1. C11H12AgBrN2 (P-1): r2SCAN+rVV10 dE_g/dP -148 meV/GPa, calculated band gap volume deformation potential 1.94 eV, calculated hydrostatic deformation potential of the lowest direct gap (dE/d ln V) 1.93 eV, bulk modulus B 13.1 GPa
2. Tm2CuB4O10 (P21/c): r²SCAN (remark: 4f levels left out; 4f moments left out) dE_g/dP -7.4 meV/GPa, calculated band gap volume deformation potential 1.54 eV, calculated hydrostatic deformation potential of the lowest direct gap (dE/d ln V) 1.37 eV, relative change in magnetic moment per unit volumetric strain, (dM/M)/(dV/V) 0.10, bulk modulus B 208 GPa
3. Ca2O6RhTa (P21/c): r²SCAN dE_g/dP 13.5 meV/GPa, calculated band gap volume deformation potential -2.54 eV, calculated hydrostatic deformation potential of the lowest direct gap (dE/d ln V) -2.41 eV, bulk modulus B 188 GPa
4. RbLi6(BO3)2F (Pnma): r²SCAN dE_g/dP 114 meV/GPa, calculated band gap volume deformation potential -6.10 eV, calculated hydrostatic deformation potential of the lowest direct gap (dE/d ln V) -6.22 eV, bulk modulus B 53.5 GPa
5. Rb3Co(CN)6 (P21/c): r²SCAN dE_g/dP 48.7 meV/GPa, calculated band gap volume deformation potential -0.88 eV, calculated hydrostatic deformation potential of the lowest direct gap (dE/d ln V) -0.90 eV, bulk modulus B 18.0 GPa
6. Cu2Fe3O24P6V (P1): r2SCAN+U dE_g/dP -1.1 meV/GPa, calculated band gap volume deformation potential 0.13 eV, relative change in magnetic moment per unit volumetric strain, (dM/M)/(dV/V) 0.02, bulk modulus B 123 GPa
7. BBaLaS4 (P21/m): r²SCAN dE_g/dP 27.4 meV/GPa, calculated band gap volume deformation potential -1.19 eV, calculated hydrostatic deformation potential of the lowest direct gap (dE/d ln V) -1.22 eV, bulk modulus B 43.4 GPa
8. Ca3Cu2O6Sr (Cm): r²SCAN dE_g/dP -1.4 meV/GPa, calculated band gap volume deformation potential 0.16 eV, calculated hydrostatic deformation potential of the lowest direct gap (dE/d ln V) 0.15 eV, relative change in magnetic moment per unit volumetric strain, (dM/M)/(dV/V) 0.17, bulk modulus B 116 GPa
9. Zn(H2PO4)2·2H2O (P21/c): r2SCAN+rVV10 dE_g/dP 81.9 meV/GPa, calculated band gap volume deformation potential -3.97 eV, calculated hydrostatic deformation potential of the lowest direct gap (dE/d ln V) -4.41 eV, bulk modulus B 48.5 GPa
10. La5Si3N9 (Cmce): r²SCAN dE_g/dP -2.0 meV/GPa, calculated band gap volume deformation potential 0.28 eV, calculated hydrostatic deformation potential of the lowest direct gap (dE/d ln V) 0.28 eV, bulk modulus B 144 GPa
11. O6PdPtSb (C2/c): r²SCAN dE_g/dP 6.8 meV/GPa, calculated band gap volume deformation potential -1.06 eV, calculated hydrostatic deformation potential of the lowest direct gap (dE/d ln V) -0.89 eV, relative change in magnetic moment per unit volumetric strain, (dM/M)/(dV/V) 0.97, bulk modulus B 156 GPa
12. Na2SnBr6 (P-31m): r2SCAN+rVV10 dE_g/dP -254 meV/GPa, calculated band gap volume deformation potential 2.81 eV, calculated hydrostatic deformation potential of the lowest direct gap (dE/d ln V) 2.81 eV, bulk modulus B 11.1 GPa
13. ScWO4 (Cmmm): r2SCAN+U dE_g/dP -0.4 meV/GPa, calculated band gap volume deformation potential 0.09 eV, calculated hydrostatic deformation potential of the lowest direct gap (dE/d ln V) -0.04 eV, relative change in magnetic moment per unit volumetric strain, (dM/M)/(dV/V) 0.17, bulk modulus B 214 GPa
14. B5Na3O10Zn (P21/c): r²SCAN dE_g/dP 105 meV/GPa, calculated band gap volume deformation potential -4.23 eV, calculated hydrostatic deformation potential of the lowest direct gap (dE/d ln V) -4.04 eV, bulk modulus B 40.4 GPa
15. In2K3P3 (Cmcm): r2SCAN+rVV10 dE_g/dP 19.6 meV/GPa, calculated band gap volume deformation potential -0.53 eV, calculated hydrostatic deformation potential of the lowest direct gap (dE/d ln V) -0.53 eV, bulk modulus B 27.1 GPa
16. C13H24OS2 (P21): r2SCAN+rVV10 dE_g/dP 16.6 meV/GPa, calculated band gap volume deformation potential -0.19 eV, calculated hydrostatic deformation potential of the lowest direct gap (dE/d ln V) -0.18 eV, bulk modulus B 11.3 GPa